Simulation summary

Q: What does r2SCAN+U+rVV10 give for KAgFeCl5 (space group C2/c)?
A: The n(K 3p) per atom summed over filled states is 6.0, the occupied K 3p band center relative to the valence band maximum is -12.93 eV, the n(Ag 4d) per atom summed over filled states is 9.8, the occupied Ag 4d band center relative to the valence band maximum is -2.14 eV, the n(Fe 3d) per atom summed over filled states is 5.8 and the occupied Fe 3d band center relative to the valence band maximum is -6.77 eV.

Task: estimate the r2SCAN+U result for UAm$_3$O$_7$ (space group No. 63).
Answer: μ_0M_s 1.33 T

Q: What does r2SCAN+U give for Li4AgCu3F12 (space group Im-3)?
A: The Drude plasma energy ħΩ_p is 0.99 eV, the root-mean-square Fermi velocity is 0.82 ×10⁵ m/s, the λ × ρ$_0$ is 44.4 ×10⁻¹⁶ Ω m² and the spin polarisation of the current is 100 %.

Q: What does r²SCAN give for Zr$_2$MoRh (space group No. 225)?
A: The n(Zr 4d) per atom summed over filled states is 2.9, the occupied Zr 4d band center relative to the Fermi level is -1.99 eV, the n(Mo 4d) per atom summed over filled states is 5.6, the occupied Mo 4d band center relative to the Fermi level is -1.24 eV, the n(Rh 4d) per atom summed over filled states is 8.2 and the occupied Rh 4d band center relative to the Fermi level is -2.86 eV.

Q: What does HSE06 give for Na$_3$Pb$_2$PaTe$_6$ (space group No. 12)?
A: The calculated E$_g$ is 1.8 eV.

Task: estimate the r²SCAN result for Sc$_2$IrGa (space group No. 225).
Answer: CIELAB lightness 63, a* 13, b* -8 and C*$_{ab}$ 15

Q: What does r²SCAN give for IrPdZn$_4$ (space group No. 12)?
A: The elastic tensor component C$_{11}$ is 252 GPa, the elastic tensor component C$_{12}$ is 103 GPa, the elastic tensor component C$_{13}$ is 125 GPa, the elastic tensor component C$_{22}$ is 232 GPa, the elastic tensor component C$_{23}$ is 123 GPa and the elastic tensor component C$_{33}$ is 208 GPa.

Task: estimate the r²SCAN result for Rb$_6$IBr$_5$ (space group No. 12).
Answer: r2SCAN gap without SOC 4.71 eV

Task: estimate the r2SCAN+rVV10 result for SrCaLa$_2$Se$_4$ (space group No. 10).
Answer: orbital-resolved DOS at E$_F$ for Sr 4d (eV⁻¹ per Sr atom) 0.32, orbital-resolved DOS at E$_F$ for Ca 3d (eV⁻¹ per Ca atom) 0.25, orbital-resolved DOS at E$_F$ for La 5d (eV⁻¹ per La atom) 1.07, orbital-resolved DOS at E$_F$ for La 4f (eV⁻¹ per La atom) 0.17 and orbital-resolved DOS at E$_F$ for Se 4p (eV⁻¹ per Se atom) 0.065

Q: What does r2SCAN+rVV10 give for Rb2Y2Te3S (space group P3m1)?
A: The S-site V$_{zz}$ is -1.69 ×10²¹ V/m², the asymmetry parameter of the electric field gradient at S is 0.00, the absolute value of eQV_zz/h at the sulfur nucleus is 2.83 MHz and the highest NQR transition frequency for S is 1.42 MHz.

Task: estimate the r²SCAN result for Ca5Ni3 (space group I4/mcm) (remark: metallic, and in good metals electrons carry most of the heat).
Answer: ratio of bulk modulus to shear modulus 2.25, longitudinal sound velocity v$_L$ 4.37 km s⁻¹, shear sound velocity 2.31 km s⁻¹, Debye sound velocity v$_D$ 2.58 km s⁻¹, Debye characteristic temperature 264 K and minimum phonon thermal conductivity 0.59 W/m·K

Task: estimate the r²SCAN result for HfGa$_4$Al (space group No. 11).
Answer: interband ε$_2$ at 0.5 eV 108, interband ε$_2$ at 0.75 eV 67, interband ε$_2$ at 1 eV 56, interband ε$_2$ at 1.25 eV 50, interband ε$_2$ at 1.5 eV 46 and interband ε$_2$ at 2 eV 42

Task: estimate the r²SCAN result for Zr$_2$B (space group No. 12).
Answer: CIELAB lightness 80, a* 0.00, b* 6 and C*$_{ab}$ 6

Q: What does r2SCAN+rVV10 give for Rb$_2$LaNpTe$_4$ (space group No. 10)?
A: The largest magnetic moment from the spin density integrated over an atomic sphere is 3.86 Bohr magnetons.

Task: estimate the r²SCAN result for KTl$_3$F$_6$ (space group No. 14).
Answer: Bader partial charge averaged over K sites 0.89 e, Bader partial charge averaged over Tl sites 1.22 e and Bader partial charge averaged over F sites -0.76 e

Q: What does r²SCAN give for Ta$_4$Rh$_5$Zn (space group No. 123)?
A: The orbital-resolved DOS at E$_F$ for Ta 5d (eV⁻¹ per Ta atom) is 1.02, the orbital-resolved DOS at E$_F$ for Rh 4d (eV⁻¹ per Rh atom) is 0.44 and the orbital-resolved DOS at E$_F$ for Zn 3d (eV⁻¹ per Zn atom) is 0.014.

Task: estimate the r2SCAN+rVV10 result for Ba$_6$As$_2$NS (space group No. 14).
Answer: μ_0M_s 0.033 T and P(E$_F$) 89 %

Task: estimate the r²SCAN result for Mg$_2$ZrAg$_3$ (space group No. 123).
Answer: compression modulus 82 GPa

Q: What does r2SCAN+U+rVV10 give for Cs3Hg2MnCl9 (space group R-3m)?
A: The largest magnetic moment from the spin density integrated over an atomic sphere is 4.50 Bohr magnetons.

Q: What does r²SCAN give for ScCoRuP$_2$ (space group No. 119)?
A: The CIELAB lightness is 74, the a* is 0.00, the b* is 3 and the C*$_{ab}$ is 3.

Task: estimate the r²SCAN result for Cs$_2$RbCoH$_6$ (space group No. 225).
Answer: distance between the nearest cobalt and hydrogen atoms 1.57 Å, distance between the nearest rubidium and hydrogen atoms 2.81 Å and distance between the nearest cesium and hydrogen atoms 3.16 Å

Task: estimate the r²SCAN result for Mn$_{12}$N$_5$ (space group No. 162).
Answer: Bader partial charge averaged over Mn sites 0.68 e and Bader partial charge averaged over N sites -1.63 e

Task: estimate the r²SCAN result for MgBe$_2$Se$_3$ (space group No. 9).
Answer: Bader partial charge averaged over Mg sites 1.64 e, Bader partial charge averaged over Be sites 1.64 e and Bader partial charge averaged over Se sites -1.64 e

Task: estimate the r²SCAN result for ordered SrGa$_{0.75}$Al$_{0.25}$ (space group No. 25).
Answer: orbital-resolved DOS at E$_F$ for Sr 4d (eV⁻¹ per Sr atom) 0.58, orbital-resolved DOS at E$_F$ for Ga 4s (eV⁻¹ per Ga atom) 0.018, orbital-resolved DOS at E$_F$ for Ga 4p (eV⁻¹ per Ga atom) 0.89 and orbital-resolved DOS at E$_F$ for Al 3p (eV⁻¹ per Al atom) 0.85